Ag2ZnGeS2Te2 (Fmm2) / DFT-PBEsol / average volume per atom: 25.0 Å³/atom
InGa4Al3Sb8 (R3m) / PET-OMat-S (machine-learned potential) / incompressibility: 44 GPa
Sr3CuAg2As3 (R32), -3% isotropic strain within the (10-10) plane / r²SCAN+rVV10 / density of states within about 0.2 eV of the Fermi energy: 0.127 states/eV per atom / energy difference ΔE with respect to the unstrained lattice: 17.38 meV per atom / mean biaxial stress (tension positive): -4.097 GPa
LuInF4 (C2/c) / r²SCAN+SOC / average volume per atom: 17.7 Å³/atom
NaLa2FeO6 (R-3) / DFT-PBEsol / net magnetization: 0.30 Bohr magnetons per atom
Ga2GeSe (I-42d), at 8 GPa / DFT-r2SCAN / minimum optical phonon frequency ω_min at the Γ point (imaginary modes negative): 56.94 cm^-1
Li2AlGaS3Se (P1) / DFT-PBEsol / me*: 0.37 m0
K2TlAsBr6 (R3) / SevenNet-l3i5 (machine-learned potential) / average volume per atom: 38.8 Å³/atom